First-principles data

compound; space group; case; theory; remark; result
Si-terminated MoSi2(10-11) slab (hexagonal bulk structure) with HCl adsorbed; -; -; optB88-vdW//rev-vdW-DF2; "the same calculation in rev-vdW-DF2 missed its lab check; some starts fell apart, so it may be short-lived"; binding energy to the surface (negative if bound) -0.29 eV
nickel monosilicide; Pnma; suspended (010)-oriented film, 0.17 nm in thickness,, thickness of 1 atomic plane; r²SCAN; "this method missed its lab check on elements' work functions; as cut, the layer is separate chains rather than a bonded sheet; partly reconstructed from the ideal cut"; workfunction ϕ 4.87 eV
substitutional H on an O site (H_O) in low-density amorphous InGaZnO4 (5.24 g/cm³); -; average over sites; HSE06 (relaxed in HSE06); "a learned potential made the glass; not checked against measurements"; "H incorporation energy per atom in the vacancy, referenced to H2 gas, charge 0 when empty and +1 when filled, Fermi level at the CBM (negative is favorable) -0.11 eV; H incorporation energy per atom in the vacancy, referenced to H2 gas, charge +2 when empty and +1 when filled, Fermi level at the CBM (negative is favorable) -0.76 eV"
polar Pca2_1 Hf0.5Zr0.5O2(001) slab between the (110) faces of two molybdenum electrodes shorted together; -; 8 cation planes thick, ordered alloy, bcc Mo strained to fit the film, abrupt single-domain model, polarization counted from cubic fluorite, with 1/6 O removed for each outermost cation at its top interface, polarized toward the top interface; PBEsol on r2SCAN+rVV10 geometries; "not checked against measurements; includes any change in the interface's reconstruction"; energy relative to the stoichiometric interface (O2 reference at 0 K, uncorrected) 4.01 eV per O removed
CH2 adspecies on the Al termination of CuAl2(001) (theta phase); -; -; rev-vdW-DF2; -; "total net Bader charge summed over the adsorbate atoms -1.42 e; work function shift on adsorption at 1 adsorbate per 1.46 nm² 0.00 eV; highest harmonic vibrational frequency of the adsorbate 2982 cm⁻¹"
Pca2_1 HfO2 (111) slab in vacuum (5 cation layers); -; c as the polar axis, uptake of 4 H2O per surface plus transfer of 1 H⁺ from the positive to the negative surface, cell area 45 Å²; r2SCAN+rVV10; not checked against measurements; "σ_surf along the 7.11 Å cell vector (tension-positive convention) 0.75 N/m; transverse surface stress (90° to the 7.11 Å cell axis, tensile > 0) 0.78 N/m; magnitude of the surface stress fxy (x along the 7.11 Å cell edge) 0.01 N/m"
amorphous indium-gallium oxide (2:1 In:Ga); -; O atom (bonded to 1 In and 2 Ga at 1.83 to 2.12 Å), quenched sample no. 2, free of defects; HSE06 on r2SCAN geometries; "such values missed their lab check; a learned potential made the glass"; ¹⁷O quadrupolar coupling constant C_Q 6.02 MHz
Pca2₁ HfO2 with 3.12% C on the cation sites; -; zero stress, single Hf31CO64 SQS, lowest-energy unconstrained switching path found, 32 f.u. reversed; r2SCAN+rVV10; -; "saddle-point volume per cation site 33.05 Å3; calculated E_gap (at the transition state) 3.65 eV"
amorphous Si3N4 with 4.3 NH2/nm² and 4.3 NH/nm² vs amorphous SiO2 with 4.1 OH/nm²; -; initial uptake of (1,3-cyclohexadiene)(p-cymene)ruthenium with no inhibitor, precursor pressure of 10 Pa; transition-state theory on r2SCAN+rVV10 (no better than guessing on published processes); "this method missed its lab check on sticking probabilities; first steps on ideal surfaces, not a film's selectivity; one patch of a glass that a learned potential made; the limits are for a further step that takes 1 s or no time; the slab has a lower form; this approach missed its lab check on selectivity; uptake on Si3N4 may be too low; uptake on SiO2 may be too low"; "lower limit of lg(r_Si3N4/r_SiO2) at 150 °C -16.3; lower limit of lg(r_Si3N4/r_SiO2) at 250 °C -15.5; lower limit of lg(r_Si3N4/r_SiO2) at 350 °C -14.9; upper limit of the common logarithm of the ratio of the uptake rate on Si3N4 to that on SiO2 at 150 °C -5.1; upper limit of the common logarithm of the ratio of the uptake rate on Si3N4 to that on SiO2 at 250 °C -1.2; upper limit of the common logarithm of the ratio of the uptake rate on Si3N4 to that on SiO2 at 350 °C 1.5"
In-Ga-Zn oxide (amorphous, 4:2:3 metal atomic ratio); -; O atom (bonded to 1 In, 2 Ga and 1 Zn at 1.84 to 2.36 Å), quenched sample no. 1, free of defects; r2SCAN with semicore states; "such values missed their lab check; a learned potential made the glass; the sign means little, as η is near 1"; ¹⁷O quadrupolar coupling constant C_Q 3.48 MHz
gadolinium-doped wurtzite AlN (25% of cation sites); -; unstressed, one Al36Gd12N48 SQS, uniform polarity inversion across the flat-layer hexagonal state; GGA-PBEsol; not checked against measurements; "ferroelectric switching barrier 230.4 meV per formula unit; ΔE between final and initial polarization states, E_final − E_initial, with dopants kept on their original sites 11.0 meV per formula unit"
free-standing (100) slab of antipolar orthorhombic (Pbca) Hf0.5Zr0.5O2 with 2 cation layers; -; indexing cell: 10.0 × 5.2 × 5.1 Å, cation order: alternating Hf/Zr planes, adsorbates: none; HSE06 on r2SCAN+rVV10 geometries; "this method missed its lab check; the k-mesh can miss a band edge"; ionisation energy I from bulk Ev (mean of top and bottom faces) 8.15 eV
wurtzite AlN; P63mc; Ge on Al's site, charge -1, no free-carrier scattering, 1e20 defects/cm³; r2SCAN + T-matrix and Boltzmann transport; "this method missed its lab check on dopants that give free carriers; the defect's scattering is probably a little low"; "average phonon-defect scattering rate at 2 THz due to force-constant changes only 5.7 ns⁻¹; average phonon-defect scattering rate at 3 THz due to force-constant changes only 110 ns⁻¹; average phonon-defect scattering rate at 4 THz due to force-constant changes only 340 ns⁻¹; average phonon-defect scattering rate at 6 THz due to force-constant changes only 82 ns⁻¹; average phonon-defect scattering rate at 8 THz due to force-constant changes only 110 ns⁻¹; average phonon-defect scattering rate at 12 THz due to force-constant changes only 120 ns⁻¹"
(2×1)-reconstructed Si(100) carrying one F on every dimer atom; -; "etch step (*Ge)2SiF2 → the surface without it + SiF2(g) (SiF2 leaving; once the site has reacted with 1 F2; Ge in place of three of the site's Si neighbours), 1.18 nm² slab cell"; RPBE//r2SCAN+rVV10; not checked against measurements; ΔE_rxn (to adsorbed products) 1.63 eV
β-silicon nitride; -; S_N, N sublattice position coordinated by 3 Si atoms, mean separation 1.74 Å, total spin magnetization 0 μB (charge state -1), 1 μB (charge state -2), metastable state of the -1 defect; HISS + one-dimensional multiphonon theory with HSE06 coupling; "it has rearranged away from the named sites; one charge is never the lowest (negative U); such values missed their lab check badly, and real capture can be far faster"; direct multiphonon electron capture cross-section at 300 K, charge state -1 1.8e-17 cm²
zincblende Si0.5Ge0.5; -; C_Si–Vac_Si, an ordered alloy, charge -1, spin 1/2, about Cs symmetry, nucleus: Ge with 3 Si at 2.42 to 2.45 Å, 3.38 Å from the atom with the most spin; HSE; "the ground state is unsure; may be spin-contaminated; rough, as it's sensitive to the k-mesh; the isotropic part lacks core polarization"; "a_iso(⁷³Ge) -144 MHz; ⁷³Ge dipolar hyperfine constant T (A∥ = a_iso + 2T) -4.84 MHz"
an isolated pair of neutral Fe and Co atoms; -; lowest electronic state found, head-on collision, by centre-of-mass energy; scalar-relativistic r2SCAN; "not checked against measurements; r2SCAN's free Co atom has a configuration that isn't the lowest in CCSD(T)"; "r_min at 1 eV 1.557 Å; r_min at 3 eV 1.473 Å; r_min at 10 eV 1.314 Å; r_min at 30 eV 1.119 Å; r_min at 100 eV 0.906 Å; r_min at 300 eV 0.707 Å"
gaseous SiI(CH3)3; -; 10 Pa in a N2 background of 100 Pa; unimolecular rate theory on ωB97M(2)//PBE0-D3(BJ); "the same calculation in ωB97M-V missed its lab check on main-group rates; faster routes may be missing"; "log10 of the total unimolecular decomposition rate constant in s⁻¹ at 100 °C, one-step channels -27.6; log10 of the total unimolecular decomposition rate constant in s⁻¹ at 200 °C, one-step channels -18.9; log10 of the total unimolecular decomposition rate constant in s⁻¹ at 300 °C, one-step channels -13.2; log10 of the total unimolecular decomposition rate constant in s⁻¹ at 400 °C, one-step channels -9.1; temperature for a total one-step unimolecular decomposition rate of 0.01 s⁻¹ 670 °C"
the gas-phase dissociative ionization e⁻ + GaHMeCl → GaHMe + Cl⁺ + 2 e⁻; -; -; ωB97M-V//ωB97X-D3(BJ); not checked against measurements; minimum energy thermochemically required for the reaction at 0 K 17.63 eV
decomposition Al(CH3)Cl2* → Al(CH3)Cl* + Cl* over Al-terminated γ-TiAl(110); -; -; r2SCAN+rVV10//rev-vdW-DF2; "this method puts whole depositions too far uphill; the slab's lower magnetic state isn't used"; reaction energy with each species adsorbed separately 0.23 eV
gas-phase adduct of MoOCl4 with N2H4 preceding protonolysis to MoO(NH2NH)Cl3 and HCl; -; calculated as a singlet; ωB97X-D3(BJ); -; "r(H–Cl) for the bond made in the reaction 2.64 Å; Mayer bond order of the new H–Cl bond made by the reaction 0.03"
Ru substituting for Ir at the Σ3 (111)[1-10] symmetric tilt grain boundary in IrAl with the CsCl structure; -; optimal segregation site, A = 0.62 nm² per solute atom; r²SCAN; -; "shortest Ru-Al distance from the solute 2.52 Å; shortest Ru-Ir distance from the solute 2.98 Å; q_Bader of the Ru solute -1.59 e; Voronoi cell volume of the Ru solute 13.6 Å3"
amorphous SiO2 with 4.1 OH per nm²; -; "reaction Ru(tmm)(CO)3 → Ru(tmm)(CO)2* + CO (Ru(tmm)(CO)3 = tricarbonyl(trimethylenemethane)ruthenium) at a full inhibitor layer of trimethoxy(propyl)silane (bound by Si(nPr)(OMe)3 + H* → SiC5H13O2* + CH4O; 2.8 per nm²), less one molecule per cell,, 1.45 nm² cell"; r2SCAN+rVV10; "not checked against measurements; an unconfirmed saddle; one patch of a glass that a learned potential made; the slab has a lower form"; "ETS − E(separated reactants) 1.03 eV; transition-state energy relative to the adsorbed state 1.87 eV; change in transition-state energy on inhibition, inhibited minus uninhibited, most favourable site on each surface 0.00 eV"
CH3C(C)NC(CH3)NC(CH2)CH2 on the (111) surface of copper; -; -; rev-vdW-DF2; this method missed its lab check; formation energy w.r.t. CH4(g) + NH3(g) + H2(g) 10.43 eV